DFT results

a learned potential (on structures that it relaxed and DFT didn't) run on ZrYO2N in P6_3cm, ion: O, by: vacancy, directions: 1 finished: MLIP migration energy for vacancy-mediated O diffusion along the most favorable pathway = 1.38 eV